First-principles data

ZrTiTe4 [P2/m], Fe substituting for Ti, 1 in 4 | LDA | N(E) within ~0.4 eV of EF 0.569 states/eV per atom | spin polarization near EF -7.44 % | total spin magnetic moment of the cell 2.83 μB | maximum spin magnetic moment on a single atom 2.615 μB